Formula & System & Theory & Remark & Result \\
\hline
SiO2 on strained Si0.75Ge0.25(001) lattice-matched in plane to Si & Ge atom (bonded to 3 Si at 2.42 to 2.59 Å and 1 Ge at 2.43 Å; 3.6 Å from the defect's centre; 6.5 Å into the Si0.75Ge0.25 from the other interface) at a Si vacancy (charge -1; spin moment 1 μB; 8.9 Å into the Si0.75Ge0.25 from the interface) in a stack & r²SCAN ΔSCF on HSE06 geometries & atoms' shifts narrowly missed their lab check; one small model of the interface; the alloy is an ordered stand-in; the mean of any spin-split line & XPS binding-energy shift of Ge 2p from the same atom's defect-free value -0.54 eV \\
nitrided GeO2 on Ge(001) & Ge atom (bonded to 1 F at 1.75 Å and 3 Ge at 2.40 to 2.44 Å; bonded to the added F; 1.1 Å into the Ge from the interface) at a Ge dangling bond (backed by three Ge) with added F (charge 0; 0.7 Å into the Ge from the interface) in a stack & HSE06 ΔSCF & atoms' shifts narrowly missed their lab check; one small model of the interface & ΔBE(Ge 2p) vs. the interior mean of defect-free Ge 0.61 eV \\